TiN(100) (clean surface), reaction [C2H5O]* + Ru(dmbd)(CO)3 → [C2H5O]Ru(dmbd)(CO)2* + CO (Ru(dmbd)(CO)3 = tricarbonyl(2,3-dimethylbutadiene)ruthenium) at a full inhibitor layer of ethanol (bound by EtOH → C2H5O* + ½ H2; 6.7 per nm²), less one molecule per cell,, A = 1.78 nm², P = 10 Pa; transition-state theory on optB88-vdW//r²SCAN+rVV10 (remark: not checked against measurements; a higher saddle may lie on the way; an unconfirmed saddle; its electronic state is in doubt; with estimated vibrations); base-10 logarithm of the per-site net rate in s⁻¹ at 150 °C, assuming no competing reactions: -26.1; base-10 logarithm of the per-site net rate in s⁻¹ at 250 °C, assuming no competing reactions: -21.7; base-10 logarithm of the per-site net rate in s⁻¹ at 350 °C, assuming no competing reactions: -18.8
OH-covered Cu2O(100) (5.6 bridging OH per nm²), a model for native Cu oxide, bis(ethylcyclopentadienyl)ruthenium adsorbed on a full inhibitor layer of butylphosphonic acid (bound by BuPO3H2 + OH* → PC4H10O3* + H2O; 5.6 per nm²), less one molecule per cell,, lateral cell area: 1.43 nm²; HSE06-D3(BJ)//r²SCAN+rVV10 (remark: not checked against measurements; the reference layer relaxed to a lower form); adsorption energy for molecular (undissociated) adsorption, negative if favorable: -0.71 eV